DFT results

Formula	Symmetry	Theory	Volume [Å³/atom]
HfAuAl	#216	DFT-r2SCAN	20.2
KZr2O2N	R-3m	DFT-r2SCAN	13.4
BeGeN2	#55	DFT-r2SCAN	9.3
(H3O)2(NO2)(NO3)3	#1	r²SCAN+rVV10	11.3
sulvanite-type Cu3TaS4	#215	DFT-r2SCAN	20.6
Sr2MgN2	I4/m	r²SCAN+rVV10	19.6
Nd2ThO4Te	#123	DFT-HSE06	18.6
AgCuHgSiSe4	#82	DFT-r2SCAN	24.1
Tm2V2O7	Fd-3m	r²SCAN+U	11.0
Zn4Ti3Ge3O16	#155	DFT-r2SCAN	11.0
RbAg2I3	#62	r²SCAN+rVV10	36.9
Bi4NbO7Cl3	Pc	r²SCAN+rVV10	16.7
ordered ZnTe0.8Se0.2	#4	DFT-r2SCAN	27.3
(NH4)3MgZn4Ga2F15	#5	HSEsol	9.0
Na5TlCo2Hf2V6O24	#5	DFT-r2SCAN	13.2
CsLa3Te4	R-3m	r²SCAN+rVV10	38.0